Calculated properties

* GaLaSb2 [C2221, orthorhombic], (131) surface, another cut: r2SCAN+rVV10 surface energy γ 0.80 J/m^2